Calculated properties

With DFT (r2SCAN), we obtain for the gallium chromium selenide GaCrSe3 in Pnma, orthorhombic a G-modulus of 21 GPa and a Young's modulus of 53 GPa.

With DFT (r2SCAN), we obtain for the strontium indium oxide SrIn5O8 in F-43m, cubic a G-modulus of 35 GPa and a Young's modulus of 96 GPa.

Calculations on FeB-type HfSi in Pnma, orthorhombic with r2SCAN+rVV10 yield a G-modulus of 106 GPa and a Young's modulus of 261 GPa.

Calculations on ordered Hf0.5Ti0.5Si2 in Amm2, orthorhombic with DFT (r2SCAN) yield a G-modulus of 108 GPa and a Young's modulus of 256 GPa.

Calculations on the aluminum vanadium oxide AlVO4 in P3121, trigonal with DFT (r2SCAN) yield a G-modulus of 17 GPa and a Young's modulus of 36 GPa.

With DFT (r2SCAN), we obtain for the lanthanum tungsten oxide La6WO12 in R-3, rhombohedral a G-modulus of 54 GPa and a Young's modulus of 143 GPa.

With r2SCAN+rVV10, we obtain for hexagonal perovskite Nb4Ba5O15 a G-modulus of 68 GPa and a Young's modulus of 173 GPa.

With DFT (r2SCAN), we obtain for HgAgAsO4 in Cmcm, orthorhombic a G-modulus of 11 GPa and a Young's modulus of 31 GPa.

With DFT (r2SCAN), we obtain for the holmium tungsten oxide Ho6WO12 in R-3, rhombohedral a G-modulus of 76 GPa and a Young's modulus of 198 GPa.

With DFT (r2SCAN), we obtain for the Ca-Cd-Sn compound Ca3CdSn3 in C2/m, monoclinic a G-modulus of 22 GPa and a Young's modulus of 57 GPa.

With DFT (PBEsol), we obtain for Sc2Ti2O7 in C2/m a G-modulus of 49 GPa and a Young's modulus of 131 GPa.

Calculations on Sb3TeSe3 in I-43m with r2SCAN+rVV10 yield a G-modulus of 12 GPa and a Young's modulus of 31 GPa.

Calculations on the yttrium germanide Y11Ge10 in I4/mmm, tetragonal with DFT (r2SCAN) yield a G-modulus of 47 GPa and a Young's modulus of 118 GPa.

With DFT (LDA), we obtain for the ruthenium silicide Ru2Si in Pnma, orthorhombic a G-modulus of 120 GPa and a Young's modulus of 317 GPa.

Calculations on the Sr-Pt-Zn compound Sr2PtZn3 in Cm, monoclinic with DFT (r2SCAN) yield a G-modulus of 14 GPa and a Young's modulus of 38 GPa.

With r2SCAN+rVV10, we obtain for Ge3TeSe2 in C2/m, monoclinic a G-modulus of 19 GPa and a Young's modulus of 47 GPa.